First-principles data

formula & system & theory & remark & result \\
\hline
dried a-SiO$_2$ with strained, exposed Si sites and 1.4 free OH/nm² & tricarbonyl(trimethylenemethane)ruthenium adsorbed, A = 1.45 nm² per cell & r2SCAN+rVV10 & one patch of a glass that a learned potential made; the slab has a lower form & change in the cell's dipole moment on adsorption (positive if its positive end points outward) 0.13 e Å; zero-point correction to the adsorption energy 0.03 eV; harmonic entropy of adsorption (250 °C, 1 bar) -185 J/(mol K) \\
clean Co(0001) & Mo(C6H6)2 adsorbed, A = 0.84 nm² per cell & r2SCAN+rVV10 & crowded by its periodic images; the adsorbed molecule has a nearly broken bond & change in the cell's dipole moment on adsorption (positive if its positive end points outward) 0.85 e Å; change in work function on adsorption -1.82 eV; zero-point correction to the adsorption energy -0.11 eV; harmonic entropy of adsorption (250 °C, 1 bar) -171 J/(mol K) \\
amorphous Al2O3 with 7.2 OH per nm² & (ethylcyclopentadienyl)(pyrrolyl)ruthenium adsorbed, 1.11 nm² cell & r2SCAN+rVV10 & one patch of a glass that a learned potential made; the slab has a lower form & change in the cell's dipole moment on adsorption (positive if its positive end points outward) 0.77 e Å; zero-point correction to the adsorption energy 0.06 eV; harmonic entropy of adsorption (250 °C, 1 bar) -213 J/(mol K) \\
bare Cu(111) & butylsilane adsorbed, 0.88 nm² cell & r2SCAN+rVV10 & - & change in the cell's dipole moment on adsorption (positive if its positive end points outward) 0.38 e Å; change in work function on adsorption -0.78 eV; zero-point correction to the adsorption energy -0.08 eV; harmonic entropy of adsorption (250 °C, 1 bar) -188 J/(mol K) \\
clean W(110) & pinacolborane adsorbed, A = 1.13 nm² per cell & r2SCAN+rVV10 & - & change in the cell's dipole moment on adsorption (positive if its positive end points outward) 0.74 e Å; change in work function on adsorption -1.19 eV; zero-point correction to the adsorption energy -0.08 eV; harmonic entropy of adsorption (250 °C, 1 bar) -184 J/(mol K) \\
clean Mo(110) & H2O adsorbed on a full inhibitor layer of aniline (bound by aniline → C6H6N* + ½ H2; 2.6 per nm²), A = 1.54 nm² per cell & r2SCAN+rVV10 & - & change in the cell's dipole moment on adsorption (positive if its positive end points outward) 0.26 e Å; change in work function on adsorption -0.31 eV; zero-point correction to the adsorption energy 0.05 eV; harmonic entropy of adsorption (250 °C, 1 bar) -102 J/(mol K) \\
Si(100)-(2×1), with one H on each dimer atom & SiHCl3 adsorbed, 1.18 nm² cell & r2SCAN+rVV10 & - & change in the cell's dipole moment on adsorption (positive if its positive end points outward) -0.13 e Å; zero-point correction to the adsorption energy 0.01 eV; harmonic entropy of adsorption (250 °C, 1 bar) -150 J/(mol K) \\
O-covered TiN(111) (1 ML O in the sites the next N layer would occupy), 1/3 of the O carrying H & (ethylcyclopentadienyl)(pyrrolyl)ruthenium adsorbed, A = 0.93 nm² per cell & r2SCAN+rVV10 & - & change in the cell's dipole moment on adsorption (positive if its positive end points outward) 0.49 e Å; change in work function on adsorption -0.95 eV; zero-point correction to the adsorption energy 0.01 eV; harmonic entropy of adsorption (250 °C, 1 bar) -205 J/(mol K) \\
β-Si$_3$N$_4$(0001) with 6.0 OH/nm² and 6.0 NH/nm² & Hf(NO3)4 adsorbed, A = 1.50 nm² per cell & r2SCAN+rVV10 & includes a surface proton's move; the slab has a lower form & change in the cell's dipole moment on adsorption (positive if its positive end points outward) -0.04 e Å; zero-point correction to the adsorption energy 0.05 eV; harmonic entropy of adsorption (250 °C, 1 bar) -217 J/(mol K) \\
amorphous WO$_3$, OH coverage 4.1 nm⁻² (native WOx model) & dicarbonyl(cyclopentadienyl)(ethyl)ruthenium adsorbed, A = 1.46 nm² per cell & r2SCAN+rVV10 & one patch of a glass that a learned potential made & change in the cell's dipole moment on adsorption (positive if its positive end points outward) 0.40 e Å; zero-point correction to the adsorption energy 0.03 eV; harmonic entropy of adsorption (250 °C, 1 bar) -195 J/(mol K) \\
amorphous TiO$_2$ with 4.1 OH/nm² & H2 adsorbed on a full inhibitor layer of acetylacetone (enol) (bound by Hacac + OH* → C5H7O2* + H2O; 2.0 per nm²), A = 1.46 nm² per cell & r2SCAN+rVV10 & one patch of a glass that a learned potential made & change in the cell's dipole moment on adsorption (positive if its positive end points outward) 0.00 e Å; zero-point correction to the adsorption energy 0.07 eV; harmonic entropy of adsorption (250 °C, 1 bar) -83 J/(mol K) \\
clean Ru(0001) & bis(acetylacetonato)dicarbonylruthenium adsorbed, A = 1.57 nm² per cell & r2SCAN+rVV10 & the adsorbed molecule has a nearly broken bond & change in the cell's dipole moment on adsorption (positive if its positive end points outward) 0.97 e Å; change in work function on adsorption -1.14 eV; zero-point correction to the adsorption energy -0.15 eV; harmonic entropy of adsorption (250 °C, 1 bar) -249 J/(mol K) \\
native oxide of molybdenum, modeled as amorphous MoO$_3$ with 4.1 OH per nm² & pyridine adsorbed, A = 1.46 nm² per cell & r2SCAN+rVV10 & one patch of a glass that a learned potential made & change in the cell's dipole moment on adsorption (positive if its positive end points outward) 0.74 e Å; zero-point correction to the adsorption energy 0.08 eV; harmonic entropy of adsorption (250 °C, 1 bar) -177 J/(mol K) \\
clean (001) surface of C54-TiSi$_2$ & dichlorobis(cyclopentadienyl)hafnium adsorbed, A = 1.57 nm² per cell & r2SCAN+rVV10 & the adsorbed molecule has a nearly broken bond; the slab has a lower form & change in the cell's dipole moment on adsorption (positive if its positive end points outward) -0.04 e Å; change in work function on adsorption 0.01 eV; zero-point correction to the adsorption energy -0.06 eV; harmonic entropy of adsorption (250 °C, 1 bar) -197 J/(mol K) \\
a-Si$_2$N$_2$O surface with 1.7 NH$_2$ nm⁻², 3.4 OH nm⁻² and 3.4 NH nm⁻² & GeH4 adsorbed, A = 1.18 nm² per cell & r2SCAN+rVV10 & one patch of a glass that a learned potential made; the slab has a lower form & change in the cell's dipole moment on adsorption (positive if its positive end points outward) -0.01 e Å; zero-point correction to the adsorption energy 0.04 eV; harmonic entropy of adsorption (250 °C, 1 bar) -115 J/(mol K) \\
amorphous Ta$_2$O$_5$ with 4.7 OH/nm² & tetrakis(dimethylamido)molybdenum adsorbed, A = 1.27 nm² per cell & r2SCAN+rVV10 & one patch of a glass that a learned potential made; the slab has a lower form & change in the cell's dipole moment on adsorption (positive if its positive end points outward) 0.66 e Å; zero-point correction to the adsorption energy 0.30 eV; harmonic entropy of adsorption (250 °C, 1 bar) -318 J/(mol K) \\
OH-covered Cu$_2$O(100) (5.6 bridging OH per nm²), a model for native Cu oxide & H2 adsorbed, A = 1.43 nm² per cell & r2SCAN+rVV10 & - & change in the cell's dipole moment on adsorption (positive if its positive end points outward) 0.01 e Å; zero-point correction to the adsorption energy 0.04 eV; harmonic entropy of adsorption (250 °C, 1 bar) -62 J/(mol K) \\
bare a-HfO$_2$ & MoOCl4 adsorbed, A = 1.19 nm² per cell & r2SCAN+rVV10 & one patch of a glass that a learned potential made; the adsorbed molecule has a nearly broken bond & change in the cell's dipole moment on adsorption (positive if its positive end points outward) -0.31 e Å; zero-point correction to the adsorption energy 0.02 eV; harmonic entropy of adsorption (250 °C, 1 bar) -186 J/(mol K) \\